Computed values

Q: What does LAK on r2SCAN geometries give for an O atom (bonded to 2 In, 1 Ga and 1 Zn; 2.57 Å from the defect) at an O vacancy holding two H (charge +2; as one H on metal and a hydroxyl; the missing O was bonded to 3 In and 1 Zn; nearest metals Zn at 1.7 Å, In at 2.2 Å, In at 2.3 Å, In at 2.5 Å and Zn at 3.0 Å) in non-crystalline InGaZnO4 (remark: such values missed their lab check; a learned potential made the glass)?
A: The ¹⁷O QCC (C_Q) is 3.58 MHz.